cubic NaCl in Fm-3m, in shear on (111) along [11-2], other stresses relaxed; r2SCAN (remark: past the first instability in r2SCAN); Na-Cl bond length (most elongated bond of this type) under a shear strain of 28%: 3.053 Å; Na-Cl bond length (most elongated bond of this type) under a shear strain of 31.5%: 3.101 Å; Na-Cl bond length (most elongated bond of this type) under a shear strain of 35%: 3.150 Å; Na-Cl bond length (most elongated bond of this type) under a shear strain of 38.5%: 3.202 Å; Na-Cl bond length (most elongated bond of this type) under a shear strain of 42%: 3.257 Å; Na-Cl bond length (most elongated bond of this type) under a shear strain of 45.5%: 3.315 Å